DFT results

- Mo3NbTaTi (Cmm2), +1.5% shear strain between [001] and [010]: DFT-PBE DOS within ~0.2 eV of EF 0.964 states/eV per atom
- InN3Y2 (P-3m1): PET-OMat-S (machine-learned potential) elastic stiffness coefficient c44 73.91 GPa, Voigt-Reuss-Hill Poisson ratio ν_VRH 0.264, polycrystalline longitudinal sound velocity 6.364 km/s, S-wave velocity of the polycrystalline material 3.605 km/s, θD from the mean sound velocity 493.6 K